Simulation summary

| Compound | Symmetry | System | Functional | Remark | Lowest optical phonon frequency at Γ (imaginary shown as negative) [cm⁻¹] |
|---|---|---|---|---|---|
| Ti2S2Te | I41md | - | PET-OMat-S (machine-learned potential) | - | -66.76 |
| Sr3Si2P4 | C2/c | on the lattice of Sr3Si2As4 | GGA-PBEsol | - | 55.01 |
| Ca3TiO5 | I4/mcm | - | MACE-MPA-0 (machine-learned potential) | - | -156.3 |
| Li2TiWO6 | R3 | - | PET-OMat-S+D3(BJ) (machine-learned potential) | - | 163.6 |
| willemite-II silicon nitride | - | -2% [111] uniaxial strain | GGA-PBEsol | - | 270.3 |
| ordered Sr0.5Ca0.5O | #166 | - | r²SCAN | - | 140.1 |
| intermetallic Tc2Al | #139 | - | PET-OMAD-S (machine-learned potential) | - | 261.0 |
| Sb2Se2Te | #166 | +2% biaxial strain in (0001), no Poisson relaxation | r2SCAN+rVV10 | - | 27.69 |
| lead zirconate | #38 | biaxially strained by -3% in the (100) plane | PET-MAD-S 1.6 (machine-learned potential) | - | -114.0 |
| hcp copper | #194 | - | GGA-PBEsol | - | 111.7 |
| HgSnCO | R3m | +3.6% shear strain between [1-100] and [0001] | WC | - | 35.33 |
| GeSe2 | - | sheet, +3.2% biaxial strain in its plane | PET-MAD-S 1.6 (machine-learned potential) | - | 80.72 |
| Cu2H2OS | Pm | -1.6% biaxial strain in the (001) plane | GGA-PBE | - | -110.6 |
| Ti2N2FBr | - | two-dimensional structure, biaxially strained in plane by +1.5% | GGA-PBEsol | doubtful | -172.5 |
| ordered Cd0.5Zn0.5S0.5Se0.5 | #156 | - | GGA-PBEsol | - | 44.84 |
| C7Sn | #156 | - | GGA-PBEsol | - | 47.60 |